DFT results

When a complex of In-site Al and In-site Ga (Al_In–Ga_In) in bixbyite indium oxide (space group Ia-3) (charge +1, spin 1/2, on the In site with 6 O at a mean 2.18 Å and the In site with 6 O at a mean 2.19 Å, about C1 symmetry, nucleus: In with 6 O at 2.12 to 2.22 Å, 2.22 Å from the atom with the most spin) is calculated with HSE06, the indium-115 quadrupole coupling constant eQV_zz/h is -114 MHz, the asymmetry parameter of the electric-field-gradient (EFG) tensor is 0.42, the net spin within the atom's Voronoi cell is -0.007 electrons, the s-orbital spin population in the atom's PAW sphere is -0.004 electrons and the p-orbital spin population in the atom's PAW sphere is -0.006 electrons.